Computed values

N1 Zn1 Zr2 (space group R-3m)
functional: r²SCAN
Drude plasma frequency: 3.93 eV
Fermi-surface rms average of v_F: 4.70 ×10⁵ m/s
ρλ: 15.7 ×10⁻¹⁶ Ω m²
minimum plasma frequency: 3.40 eV
maximum plasma frequency: 4.16 eV
figure of merit ρλ along the optimal transport axis: 13.9 ×10⁻¹⁶ Ω m²

Mo1 Nb6 Ru5 (space group Immm)
functional: r²SCAN
ΔE_f: -0.25 eV per atom

Cs4K2BiP (space group P-6m2)
functional: r2SCAN+rVV10
ab-plane hole mass: 2.4 m₀
m*_h,∥c: 2.3 m₀

Ge2 Pd8 Te1 (space group C2/m)
functional: r²SCAN
worst-axis ρ_0λ: 21.1 ×10⁻¹⁶ Ω m²

Al4 Au3 Ca2 Pd1 (space group P-4m2)
functional: r²SCAN
mean net atomic charge of Ca from Bader analysis: 1.44 e
mean net atomic charge of Pd from Bader analysis: -1.53 e
mean net atomic charge of Au from Bader analysis: -2.63 e
mean net atomic charge of Al from Bader analysis: 1.63 e

Ca2 Mn1 Ni1 O6 (space group P312)
functional: r2SCAN+U
minimum Ni–O interatomic distance: 1.88 Å
minimum Mn–O interatomic distance: 1.89 Å
minimum Ca–O interatomic distance: 2.35 Å

Au4 Ba3 Ge4 (space group Immm)
functional: r²SCAN
cell volume per atom: 25.6 Å^3/atom

As1 Mg2 Rh3 (space group R-3m)
functional: r²SCAN
Drude plasma frequency: 3.74 eV
Fermi-surface rms average of v_F: 3.92 ×10⁵ m/s
ρλ: 15.1 ×10⁻¹⁶ Ω m²
minimum plasma frequency: 2.86 eV
maximum plasma frequency: 5.06 eV
figure of merit ρλ along the optimal transport axis: 8.93 ×10⁻¹⁶ Ω m²

As3 P1 S2 Sc6 (space group C2/m)
functional: r²SCAN
3d-projected electron count per Sc site in the occupied bands: 1.8
mean energy of the filled scandium 3d states measured from the Fermi level: -3.33 eV
4s-projected electron count per As site in the occupied bands: 1.6
mean energy of the filled arsenic 4s states measured from the Fermi level: -11.43 eV
4p-projected electron count per As site in the occupied bands: 4.1
mean energy of the filled arsenic 4p states measured from the Fermi level: -3.26 eV

Al1 O4 W1 (space group Cmmm)
functional: r2SCAN+U
elastic constant C44: 172 GPa
elastic constant C55: 129 GPa
elastic constant C66: 80.0 GPa

Ag1 F3 Rb2 (space group C2/c)
functional: HSE06
calculated energy gap: 4.14 eV

Rh4 Ti1 (space group I4/m)
functional: r²SCAN
bare Drude plasma energy: 3.91 eV
lowest bulk plasmon energy: 9.55 eV
negative of the ratio of the real to the imaginary part of the permittivity at 633 nm: 0.42
total solar absorptance of an opaque surface: 27 %
T_lum (film thickness 10 nm): 8 %
hyperbolic bandwidth: 0.00 eV